## aluminum antimonide (F-43m, no. 216), Si_Al at the (111) intrinsic stacking fault, net charge +1 e
r2SCAN (VASP) results
remark: not checked against measurements; uncertain by about 0.005 eV from the potential step across the fault
dopant segregation energy at the site closest to the fault plane, taken from the side of the polar fault with the lower dopant energy, negative values meaning segregation is favored: 0.009 eV
minimum segregation energy over sites near the planar fault, for the side of the polar fault on which the defect has the lower energy, negative if bound to the fault: 0.000 eV

## gaseous AlCl2(NEtMe)⁺, doublet, cation of: dichloro(ethylmethylamido)aluminium
ωB97X-D3(BJ) results
net atomic charge of aluminum in the Hirshfeld scheme: 0.60 e
q_Hirshfeld per Cl atom: -0.11 e
net charge on the NEtMe moiety from Hirshfeld population analysis: 0.63 e
Hirshfeld spin population ρ_spin(Al): 0.03
unpaired spin population on each chlorine from Hirshfeld analysis: 0.01
spin population on the NMeEt fragment from Hirshfeld analysis: 0.94

## the aqueous cleavage of the Ge-Si bond of Ge(SiH3)(OH)2-SiH3 (a cluster model of SiGe) by water (helped by H3PO4), 3 further explicit waters, etchant at 1 mol/L, direct path with no adduct
r2SCAN-D4/SMD//B3LYP-D4 results
remark: this method missed its lab check; a lower path may exist; ωB97M-V's barriers for Ge and SiGe are far above those from measured etch rates
Gibbs free energy barrier at 25 °C (largest rise from the reactants or any preceding minimum): 165.9 kJ mol⁻¹
log10 k (Eyring, per bond, k in s⁻¹, 25 °C, 1 M etchant): -16.3

## ruthenium metal (P63/mmc, no. 194), (10-12) surface plane, miscut from (10-11), no reconstruction, short first interlayer spacing on the terrace, lowest-energy step-edge termination (PBEsol), minimum coordination number 7 at Ru
r2SCAN+rVV10 on rescaled PBEsol geometries results
remark: not checked against measurements
WF: 4.67 eV
expt.: Ru (hcp, P63/mmc): work function 4.71 eV (298 K)